Cs2Pb2O3 in Pnna (temperature: 300) was studied in Boltzmann equation in r²SCAN, where its r2SCAN BTE mode-averaged phonon linewidth normalized by frequency at 300 K equals 9.70 %. Within Boltzmann equation in r²SCAN, SnCs₅P₃ in Pnma (temperature: 300) is found to have a r2SCAN BTE mode-averaged phonon linewidth normalized by frequency at 300 K of 9.60 %. Within Boltzmann equation in r²SCAN, MoSi₂ in P6₂22 (temperature: 300) is found to have a r2SCAN BTE mode-averaged phonon linewidth normalized by frequency at 300 K of 0.33 % and a relative coherence contribution to the lattice thermal conductivity at 300 K (BTE, r2SCAN) of 3.40 %. Within Boltzmann equation in r²SCAN, ordered HgSe₀.₅S₀.₅ in I-42d (temperature: 300) is found to have a r2SCAN BTE mode-averaged phonon linewidth normalized by frequency at 300 K of 13.24 %.